Simulation summary

Platinum diffusing interstitially in Ta2AlC (space group P63/mmc) was studied in r2SCAN, where its Pt magnetic moment in the lowest-energy configuration equals 0 μB, its defect-induced volume change upon relaxation, lowest-energy state equals 14.8 Å3, its shortest Pt-Al distance in the lowest-energy state equals 2.28 Å and its shortest Pt-Ta distance in the lowest-energy state equals 2.85 Å.